Crystal & Space group & System & Functional & Remark & Energy of substitution [eV] \\
\hline
trigonal ordered Hf$_{0.5}$Ti$_{0.5}$Te$_{2}$ & P$\bar{3}$m1, #164 & substitutional iodine impurity at the tellurium site ($\mathrm{I_{Te}}$) (site 2 of 4), substituted fraction x = 1/24 & PET-OMat-S (machine-learned potential) & doubtful: it includes the strain energy of another functional's geometry & -0.36 \\
Pd3AuBi2Sb6 & R-3 & Pb substituting for Bi, 1 in 8 & rev-vdW-DF2 & doubtful: it includes the strain energy of another functional's geometry & 0.17 \\